Calculated properties

compound  space group  case  functional  remark  result  experiment
rhombohedral indium monoselenide  -  -  r2SCAN+D3(BJ)  -  volume 30 Å³/atom  -
Hg3Zn5S5Se3  P3m1  +2.4% biaxial strain in the (0001) plane, other dimensions held  r2SCAN+rVV10  -  energy relative to the unstrained cell 11.11 meV/atom; mean in-plane stress, positive in tension 3.112 GPa  -
B3GaP4  P3m1  -  DFT-PBEsol  without LO-TO splitting  highest zone-center phonon frequency 749 cm-1  -
gray antimony (Sb)  -  biaxial ε$_∥$ = -1.5%, (10$\bar{1}$0) plane  DFT-r2SCAN  -  lattice constant c 11.45 Å; density 6.513 g/cm³; mean distance to the nearest neighbour 2.905 Å; shortest distance from Sb to its first shell of neighbours 2.905 Å; longest distance from Sb to its first shell of neighbours 3.420 Å; strain normal to the (10-10) plane 1.298 %  unstrained Sb (A7, alpha-arsenic type, R-3m): a = 4.3, c = 11.252 Å; unstrained Sb (hexagonal, R-3m): density = 6.69 g/cm³ (293 K)
BeHg$_3$S$_2$Te$_2$  R3m  -  optB86b-vdW  doubtful: it includes the strain energy of another functional's geometry  formation energy -0.2 eV/atom  -
delafossite copper gallium oxide  -  -  DFT-r2SCAN  -  lattice constant a 2.966 Å; lattice constant c 17.15 Å; density 6.302 g/cm³; mean distance to the nearest neighbour 1.884 Å; mean distance from Cu to its 2 nearest neighbours 1.850 Å  a = 2.98, c = 17.1 Å (delafossite), density = 6.034 g/cm³ (X-ray)
CaGa$_3$Ge  Cm  -  DFT-HSE06  -  theoretical band gap 0.0 eV  -
In4AlP4Sb  Imm2  +0.75% uniaxial strain along [010]  DFT-PBEsol  -  energy relative to the unstrained cell 0.380 meV/atom; uniaxial stress, positive in tension 0.626 GPa  -